DFT results

reaction Ru(dmpd)* + O* → Ru(CH3C(CH)CHC(CH2)CH3)* + OH* on Ru(10-15), dmpd: 2,4-dimethylpentadienyl; RPBE//rev-vdW-DF2 (remark: this method puts whole depositions too far uphill); ΔE of reaction with adsorbates at infinite separation -0.05 eV
surface decomposition of SiI$_{2}$* to SiI* + I* on the Si termination of TiSi$_{2}$(111) in the C54 phase; r2SCAN+rVV10//rev-vdW-DF2 (remark: not checked against measurements); ΔE of reaction with adsorbates at infinite separation -0.12 eV
the reaction CCCHO* → HCO* + C2* on Mo(111); rev-vdW-DF2 (remark: not checked against measurements); ΔE of reaction with adsorbates at infinite separation 0.10 eV
amorphous SiO$_{2}$ surface bearing 4.1 OH groups per nm², reaction O-H* + O-Zr(NMe2)3* → (O)2Zr(NMe2)2* + HNMe2 (later ligand exchange; following O-H* + Zr(NMe2)4 → O-Zr(NMe2)3* + HNMe2; the grafted Zr is bonded to one O of the surface), 1.45 nm² cell; rev-vdW-DF2//r2SCAN+rVV10 (remark: not checked against measurements; one patch of a glass that a learned potential made); reaction energy to separated products at the most favorable site found -0.20 eV
loss of one H atom from adsorbed CH$_{3}$CH(CH$_{2}$)OH to the Rh(111) surface, leaving CH$_{3}$CH(CH)OH* and H*; optB88-vdW//rev-vdW-DF2 (remark: not checked against measurements); ΔE of reaction with adsorbates at infinite separation -0.09 eV
amorphous Si3N4 with 4.3 NH2 and 4.3 NH per nm², reaction N-H* + MoCl5 → N-MoCl4* + HCl at a full inhibitor layer of octylphosphonic acid (bound by OctPO3H2 + NH2* → PC8H18O3* + NH3; 4.3 per nm²), less one molecule per cell,, 1.16 nm² cell; r2SCAN+rVV10 (remark: not checked against measurements; its edge-sharing tetrahedra may be unusually reactive; one patch of a glass that a learned potential made; the reference layer relaxed to a lower form; the slab has a lower form); energy of the separated products relative to the separated reactants 2.11 eV